Calculated properties

DFT-PBEsol run on Pb2AlNbO6 (space group P4/mmm), under biaxial strain of +1.2% in the (110) plane finished: strain energy = 3.375 meV atom⁻¹, average in-plane stress (tensile positive) = 3.965 GPa
DFT-PBEsol run on La2NiSiS6 (space group P4/mmm), at 5 GPa finished: lattice parameter a = 4.465 Å, unit-cell parameter c = 8.888 Å, ρ_calc = 5.220 g/cm³, mean nearest-neighbour distance = 2.394 Å, shortest bond length from S to its first coordination sphere = 2.220 Å, distance from sulfur to the furthest atom in its first coordination sphere = 2.232 Å